First-principles data

[r2SCAN meta-GGA] platinum dialuminide [Fm-3m], fluorite phase, (111)[1-10] shear deformation with the remaining strain components free to relax: volume strain εV under 1.4% applied shear strain = 0.0 %, volume strain εV under 3.5% applied shear strain = 0.0 %, volume strain εV under 7% applied shear strain = 0.0 %, volume strain εV under 8.8% applied shear strain = -0.1 %
[r2SCAN meta-GGA] zirconium trialuminide [I4/mmm], DO₂₃, stretched along [100] with transverse and shear stresses relaxed: relative change in volume ΔV/V0 under 1% tensile strain = 0.6 %, relative change in volume ΔV/V0 under 2.5% tensile strain = 1.5 %, relative change in volume ΔV/V0 under 5% tensile strain = 3.1 %, relative change in volume ΔV/V0 under 7.5% tensile strain = 4.8 %, relative change in volume ΔV/V0 under 10% tensile strain = 6.3 %